Computed values

gaseous Zr(OtBu)3, name: tris(tert-butoxo)zirconium by G0W0@ωB97X-D3(BJ)//ωB97X-D3(BJ) (remark: not checked against measurements) → binding energy of occupied level 13 counted down from the HOMO, degenerate levels counted once 24.4 eV, binding energy of occupied level 14 counted down from the HOMO, degenerate levels counted once 29.5 eV, binding energy of occupied level 15 counted down from the HOMO, degenerate levels counted once 35.3 eV, binding energy of occupied level 16 counted down from the HOMO, degenerate levels counted once 36.4 eV
a shorted capacitor of polar (Pca21) ZrO2 (001) between Ti-ended TiN(111) electrodes, 8 cation planes thick, rock-salt TiN strained to fit the film, abrupt single-domain model, polarization counted from cubic fluorite, with 1/2 F added for each outermost cation at its top interface, polarized away from the top interface by LDA on r2SCAN+rVV10 geometries (remark: not checked against measurements; a band edge is near the Fermi level in r2SCAN+rVV10, so carriers may spill into the film) → out-of-plane internal field E_int in the film (positive if parallel to the polarization) -2.0 MV/cm
hydroxylated ZnO(10-10) surface of wurtzite with 3.0 terminal OH, 3.0 bridging OH and 3.0 H2O molecules per nm², C atom (in C2H6In; bonded to 3 H and In; one of 2 alike) of the adsorbed product of the step O-H* + InMe3 → O-InMe2* + CH4, surface concentration Γ = 0.75 nm⁻² by HSE06 ΔSCF on r2SCAN+rVV10 geometries (remark: not checked against measurements; the product may have lower forms) → C 1s core-electron binding energy shift (ΔCEBE) from C attached to 3 H and one In in gaseous Me3In -0.62 eV
gaseous InF(NH2)2, name: diamidofluoroindium by binary-encounter-Bethe (BEB) theory on G0W0 levels//ωB97X-D3(BJ) (remark: not checked against measurements) → Maxwellian electron-impact ionization rate coefficient at T_e = 2 eV 2.2e-16 m³/s, Maxwellian electron-impact ionization rate coefficient at T_e = 3 eV 1.9e-15 m³/s, Maxwellian electron-impact ionization rate coefficient at T_e = 5 eV 1.2e-14 m³/s, Maxwellian electron-impact ionization rate coefficient at T_e = 10 eV 6.7e-14 m³/s
Mo (bcc) grain boundary (Σ3, twist, (110) plane) with Sc solute, 1 solute atom per 0.84 nm² by PBEsol (remark: only its sign in r2SCAN was checked against measurements) → effect of solute on work of separation, per solute atom, Rice-Wang (positive = cohesion-enhancing, negative = embrittling), ground-state solute site on either fracture surface -1.22 eV
gas-phase ion-pair formation e⁻ + SnH(NMe2)2 → SnH(NMe2)⁻ + NMe2⁺ (rearranged) + e⁻ by r2SCAN-D4//ωB97X-D3(BJ) (remark: not checked against measurements) → thermochemical threshold at 0 K 6.28 eV
product complex of the gas-phase ligand exchange BH(CH3)2 + BH3 → BH2CH3 + BH2CH3, multiplicity: singlet by ωB97X-D3(BJ) → r(B–C) for the bond made in the reaction 1.58 Å, B-C MBO (bond formed on reaction) 1.20
hydroxylated m-HfO2(001) slab carrying 7.6 bridging OH groups per square nanometre, reaction O-H* + O-InMe2* → (O)2InMe* + CH4 (later ligand exchange; following O-H* + InMe3 → O-InMe2* + CH4; the grafted In is bonded to two O of the surface), 1.06 nm² surface cell by r2SCAN+rVV10 → E_HOMO (slab, vs. vacuum, after reaction, any gas product removed) -6.45 eV, vacuum-referenced LUMO level of the slab after the step and desorption of any gaseous product -1.80 eV, outward dipole moment change Δμ per cell after the reaction step, relative to the surface before it, excluding any gas-phase product 0.26 e Å
clean NiO(100), reaction NiCl2(CO)2* + 2 H* (on O) → Ni vacancy holding 2 H + NiCl2(CO)2(g) at a top Ni atom (originally bonded to 5 O), surface unit cell of 1.38 nm² by RPBE//r2SCAN+rVV10 (remark: not checked against measurements; a state may be metastable; another spin state is close in energy; electrons also move or pair) → desorption energy (E_des) of the etch product 1.15 eV
Cl_O defect in amorphous InGaZnO4 with a low mass density of 4.75 g cm⁻³, O site with d(O–Ga) = 1.80 Å and d(O–Zn) = 1.91, 2.10 Å in the defect-free cell by DD-PBE0 (remark: a learned potential made the glass; not checked against measurements; one site in one model) → Fermi level, counted upwards from the conduction band minimum, at which the ion takes two electrons and parts into a neutral O vacancy and a distant ion (charge +1) -0.41 eV
2H-MoS2:Se (P63/mmc, 6.25% S-site substitution, [Se] = 2.3×10²¹ cm⁻³), layered bulk, periodic dopants (q = 0), undoped r2SCAN+rVV10 cell, w/o SOC by TASK on r2SCAN+rVV10 geometries (remark: not checked against measurements) → number of delocalized host-band carriers per dopant atom 0.00
5-atom Fe cluster on clean beta-phase Si3N4(0001), unreacted adsorbed state by rev-vdW-DF2 (remark: the same calculation in r2SCAN+rVV10 missed its lab check; an atom lies within the surface; the surface is metastable, as it has a lower form) → energy of the heaped or upright form relative to the flat-lying form 0.06 eV
reaction chd* → cyclo[CH2CHCHCHCHCH]* + H* on Ru(0001) precovered with 1.3 hfac per nm², 1.59 nm² cell, chd: 1,3-cyclohexadiene, hfac: hexafluoroacetylacetonate by r2SCAN+rVV10//rev-vdW-DF2 (remark: the same calculation in rev-vdW-DF2 missed its lab check on clean surfaces' barriers) → intrinsic activation energy of the surface step, from the adsorbed reactant 0.06 eV
bare InAs(110), etch step PF3(g) → F (on 1 In) + PF2 (on 1 As) (PF3 breaking its P-F bond), 1.57 nm² cell by transition-state theory on r2SCAN+rVV10 (remark: not checked against measurements; the saddle may be that of another motion) → decadic logarithm of the barrier-crossing frequency per vacant site in s⁻¹ from the gas at 1 Torr and 25 °C -3.4, decadic logarithm of the barrier-crossing frequency per vacant site in s⁻¹ from the gas at 1 Torr and 250 °C -1.3, decadic logarithm of the barrier-crossing frequency per vacant site in s⁻¹ from the gas at 1 Torr and 600 °C 0.0, decadic logarithm of the barrier-crossing rate constant in s⁻¹ from the adsorbed state at 25 °C 0.9, decadic logarithm of the barrier-crossing rate constant in s⁻¹ from the adsorbed state at 250 °C 5.7, decadic logarithm of the barrier-crossing rate constant in s⁻¹ from the adsorbed state at 600 °C 8.2
a-In2O3, In atom (bonded to 6 O; 3.90 Å from the defect) at interstitial H (charge -1; as H on metal; nearest metals In at 1.9 Å, In at 2.0 Å, In at 2.8 Å, In at 3.3 Å and In at 3.6 Å) by r²SCAN (remark: such values missed their lab check, which had only other elements; a learned potential made the glass; usually not the lowest form at this charge) → C_Q(¹¹⁵In) -191 MHz, asymmetry η_Q of the quadrupole coupling tensor 0.02
product complex of the vapor-phase ligand redistribution RhCl(PF3)2 + SiH(CH3)3 → RhH(PF3)2 + SiCl(CH3)3, multiplicity: singlet by PW6B95-D3(BJ)//ωB97X-D3(BJ) (remark: not checked against measurements) → H − H(separated reactants) at 298 K -103.8 kJ/mol
shorted metal-insulator-metal capacitor with RuAl(110) electrodes and a wurtzite ZnO(0001) dielectric, 8-cation-layer film, RuAl electrodes (CsCl structure) strained to the film's lattice, monodomain, sharp interfaces by r2SCAN+rVV10 (remark: not checked against measurements; the electrode is strained by up to 6.2%; an electrode reconstructed; carriers spilled into the film in r2SCAN+rVV10, so barriers and fields reflect a pinned band edge, not the interface) → out-of-plane internal field E_int in the film (positive if parallel to the polarization) 6.7 MV/cm
diamond cubic elemental silicon, F_i-Se_Si associate, charge 0, spin 1/2, about Cs symmetry, nucleus: Si with 1 F at 1.62 Å and 3 Si at 2.32 to 2.33 Å, 4.44 Å from the atom with the most spin by DD-PBE0 on HSE06 geometries (remark: probably depends on the cell's size; sensitive to the k-mesh) → spin density integrated over the atom's Voronoi cell 0.019 electrons
hydroxylated bixbyite Y2O3(111), with 3.1 bridging OH per nm², surface Y atom (bonded to 5 O, and to 2 O of the adsorbate; 1.4 Å below the adsorbate-free surface's top heavy atom) beside reacted acetylacetone (enol) (split into C5H7O2 (on Y) and H (on O)), coverage 0.52 per nm² by PBEsol ΔSCF on r2SCAN+rVV10 geometries (remark: its lab check passed, but had no case like this; its calibration, in a metal, may not carry over; other products may be lower; less sure for a transition metal in a compound) → Y 3d5/2 binding energy (referenced to the vacuum level of the adsorbate-free surface, calibrated to one measured line) 160.46 eV
amorphous oxide with a metal composition of In:Ga:Zn = 1:2:1, O atom (bonded to 1 In, 2 Ga and 1 Zn; 3.70 Å from the defect) at an O vacancy holding one H (charge +1; as H on metal; the missing O was bonded to 2 Ga and 1 Zn; nearest metals Ga at 1.6 Å, Zn at 2.6 Å, Ga at 2.7 Å, Ga at 2.9 Å and Ga at 3.1 Å) by LAK on r2SCAN geometries (remark: such values missed their lab check; a learned potential made the glass) → C_Q (e²qQ/h) of ¹⁷O 1.05 MHz
Mo at the coincidence interface of Ir(111) with N-terminated TiN(111), one solute atom per 1.02 nm², matched at 16:13 surface cells, rotated by 13.9°, TiN strained by 0.8% and 0.8% by PBEsol (remark: the same calculation in r2SCAN missed its lab check; an idealized interface, with no sites tried inside the TiN) → solute-induced change in the work of separation per solute atom in the Rice-Wang model, solute on the Ir side after fracture (negative = embrittling) 0.14 eV
zinc blende indium(III) phosphide (space group F-43m), V_P-Si_In associate, charge +1, spin 1/2, about Cs symmetry, nucleus: P with 4 In at 2.55 to 2.57 Å, 6.28 Å from the atom with the most spin, mean of 2 alike by HSE06 → spin density integrated over the atom's Voronoi cell 0.018 electrons, site-projected net spin of s character (PAW sphere) 0.002 electrons, p contribution to the site's PAW-sphere spin magnetisation 0.009 electrons
initially bare GaN(10-10), after replacing 2 N by 3 O at 6.1 places per nm², reaction 2 N(surface) + 3 H2O(g) → 3 O(surface) + 2 NH3(g), 0.99 nm² cell by r2SCAN+rVV10 (remark: not checked against measurements) → average ΔE of reaction over the coverage range from zero to the present coverage -2.94 eV, mean reaction energy between 4.1 nm⁻² and this coverage -2.79 eV
carbon-doped oxide (SiCOH) with one CH3 for every three Si (amorphous Si30C10O55H30 model), reaction Si-O + HBr → Si-Br + H-O of one molecule with one Si-O bond, one site chosen for a low-lying TS, d(Si–O) = 1.62 Å, ∠Si–O–Si = 122°, 4 O on the attacked Si, 2 Si on the leaving O by rev-vdW-DF2 on r2SCAN+rVV10 geometries (remark: barely checked against measurements; the glass is a bond-switching model; probably about 0.2 eV too low, to judge by coupled cluster on molecules; the attacked bond doesn't fully break) → TS energy (relative to the isolated molecule and bare glass) 0.69 eV, transition-state energy above the molecule's lowest state beside the bond 1.16 eV